Relaxed structures from a DFT study of the aqueous cleavage of the Si-Si bond of SiH(OH)-Si on an edge of a ten-atom cage cut from silicon and capped with H, as on a (100) face (a cluster model of silicon) by NH2O⁻; 3 further explicit waters

They can include metastable forms and fragments. Learned potentials proposed many of the starting structures.

The reactants' complex (24 H, 1 N, 5 O and 10 Si atoms, charge -1, singlet), relaxed in B3LYP-D4 in a continuum of water:
40
pbc="F F F"
O -0.546 1.207 1.966
Si 0.787 0.438 1.476
Si 0.387 -1.852 1.049
Si 2.367 -2.966 0.459
Si 3.274 -2.007 -1.48
Si 1.723 -2.208 -3.231
Si -0.268 -1.103 -2.66
Si -1.127 -2.118 -0.725
Si 0.255 1.161 -2.321
Si 1.708 1.37 -0.49
Si 3.698 0.264 -1.07
O -2.591 1.322 0.325
N -2.867 2.701 0.071
O -4.167 0.016 2.238
O -1.953 0.202 3.948
O -0.827 3.881 1.643
H -1.785 1.303 0.934
H 1.885 0.482 2.5
H -0.184 -2.516 2.261
H 2.103 -4.414 0.221
H 3.361 -2.873 1.567
H 4.541 -2.703 -1.852
H 2.291 -1.619 -4.478
H 1.452 -3.649 -3.498
H -1.242 -1.237 -3.784
H -2.457 -1.546 -0.383
H -1.332 -3.567 -1.013
H 0.919 1.671 -3.556
H -0.983 1.963 -2.131
H 2.022 2.818 -0.295
H 4.696 0.385 0.03
H 4.302 0.884 -2.285
H -2.821 2.81 -0.947
H -3.848 2.841 0.328
H -3.466 0.043 2.928
H -3.737 0.471 1.481
H -2.03 0.89 4.626
H -1.382 0.608 3.223
H -1.59 3.693 1.042
H -0.569 2.954 1.882

The products' complex (24 H, 1 N, 5 O and 10 Si atoms, charge -1, singlet), relaxed in B3LYP-D4 in a continuum of water:
40
pbc="F F F"
O -2.19 1.001 1.488
Si -0.975 1.112 0.465
Si -1.544 1.031 -1.815
Si -2.287 -1.127 -2.355
Si -0.603 -2.729 -2.016
Si 1.264 -2.207 -3.335
Si 2.05 -0.074 -2.758
Si 0.343 1.497 -3.125
Si 2.826 -0.072 -0.532
Si 2.115 -1.926 0.733
Si 0.019 -2.88 0.253
O -0.126 2.579 0.537
N 0.588 2.79 1.772
O 0.669 0.872 3.904
O -2.557 2.969 3.252
O -1.759 -0.532 3.581
H 1.546 3.009 1.482
H 0.06 0.063 0.714
H -2.626 2.007 -2.145
H -3.473 -1.49 -1.529
H -2.706 -1.184 -3.784
H -1.135 -4.061 -2.43
H 0.893 -2.239 -4.778
H 2.336 -3.221 -3.119
H 3.204 0.274 -3.64
H -0.003 1.464 -4.575
H 0.859 2.862 -2.822
H 4.316 -0.141 -0.587
H 2.478 1.205 0.14
H 3.121 -3 0.481
H -1.046 -2.305 1.116
H 0.12 -4.329 0.591
H 0.202 3.659 2.155
H -0.163 0.352 3.85
H 0.62 1.501 3.142
H -2.392 -0.247 4.256
H -1.849 2.842 3.901
H -2.408 2.243 2.58
H 2.189 -1.593 2.183
H -1.974 0.029 2.77

An intermediate (24 H, 1 N, 5 O and 10 Si atoms, charge -1, singlet), relaxed in B3LYP-D4 in a continuum of water:
40
pbc="F F F"
O 0.592 -1.661 2.202
Si -0.547 -0.549 1.576
Si -0.831 -2.101 -0.374
Si 0.829 -2.446 -1.999
Si 1.353 -0.374 -2.958
Si -0.524 0.452 -4.099
Si -2.333 0.614 -2.615
Si -2.711 -1.488 -1.648
Si -1.733 2.11 -0.912
Si 0.119 1.346 0.32
Si 1.879 1.107 -1.218
O -0.604 0.393 3.142
N 0.624 0.936 3.645
O 3.146 -1.913 1.264
O -2.539 2.285 3.243
O 3.262 0.578 2.65
H 0.863 -1.461 3.112
H -2.025 -0.7 1.794
H -1.178 -3.488 0.106
H 2.081 -2.995 -1.394
H 0.443 -3.403 -3.08
H 2.505 -0.468 -3.905
H -0.219 1.786 -4.692
H -0.871 -0.459 -5.228
H -3.534 1.123 -3.345
H -3.059 -2.457 -2.731
H -3.926 -1.382 -0.785
H -2.895 2.314 0.005
H -1.432 3.442 -1.515
H 0.494 2.509 1.187
H 2.182 2.449 -1.798
H 3.125 0.646 -0.543
H 3.305 -0.247 2.124
H 0.522 1.956 3.599
H 0.631 0.709 4.644
H 3.2 -1.884 0.297
H -2.837 2.408 2.329
H -1.85 1.572 3.185
H 2.181 -1.897 1.471
H 2.316 0.638 2.941

An intermediate (24 H, 1 N, 5 O and 10 Si atoms, charge -1, singlet), relaxed in B3LYP-D4 in a continuum of water:
40
pbc="F F F"
O -0.986 -1.364 1.676
Si -0.72 -2.489 0.503
Si -0.454 -1.601 -1.651
Si -2.478 -0.562 -2.264
Si -2.461 1.781 -2.213
Si -0.605 2.479 -3.465
Si 1.333 1.94 -2.26
Si 1.501 -0.402 -2.193
Si 1.188 2.93 -0.137
Si -0.444 1.807 1.131
Si -2.339 2.603 -0.016
O 0.542 -3.517 0.923
N 1.863 -2.948 0.956
O -0.502 -1.862 4.357
O 2.327 -0.271 1.666
O 2.088 -0.753 4.412
H -0.734 -0.398 1.501
H -1.847 -3.45 0.534
H -0.382 -2.849 -2.476
H -2.806 -1.009 -3.65
H -3.553 -1.096 -1.378
H -3.713 2.235 -2.895
H -0.606 1.83 -4.809
H -0.662 3.952 -3.69
H 2.527 2.417 -3.025
H 2.619 -0.841 -1.316
H 1.846 -0.852 -3.575
H 2.549 2.822 0.477
H 0.998 4.397 -0.384
H -0.508 2.741 2.327
H -3.609 2.164 0.645
H -2.471 4.092 -0.136
H 2.323 -3.439 1.728
H 2.323 -3.28 0.101
H -0.714 -1.712 3.407
H -0.473 -2.825 4.455
H 1.506 0.228 1.477
H 2.128 -1.193 1.353
H 1.193 -1.155 4.447
H 2.214 -0.549 3.457

A reactant or product on its own (19 H, 1 N, 2 O and 10 Si atoms, singlet), relaxed in B3LYP-D4 in a continuum of water:
32
pbc="F F F"
N 2.086 -0.106 -2.625
O 1.154 -0.553 -1.613
Si 0.179 -1.796 -2.153
O -0.776 -1.329 -3.421
Si -1.017 -2.413 -0.239
Si 0.431 -2.432 1.607
Si 0.96 -0.296 2.424
Si 2.412 0.928 1.034
Si 1.315 2.621 -0.172
Si -0.87 2.177 -0.907
Si -2.178 1.144 0.762
Si -0.999 0.945 2.78
Si -2.858 -0.999 0.099
H 2.959 0.04 -2.109
H 1.758 0.827 -2.895
H 1.016 -2.872 -2.73
H -1.453 -0.65 -3.267
H -1.515 -3.799 -0.477
H -0.214 -3.197 2.712
H 1.683 -3.15 1.239
H 1.648 -0.494 3.735
H 3.379 1.621 1.935
H 3.213 0.039 0.154
H 1.203 3.785 0.754
H 2.161 3.057 -1.32
H -1.505 3.488 -1.227
H -0.888 1.373 -2.155
H -3.396 1.977 0.985
H -1.859 0.273 3.794
H -0.646 2.295 3.302
H -3.733 -1.587 1.152
H -3.651 -0.918 -1.16
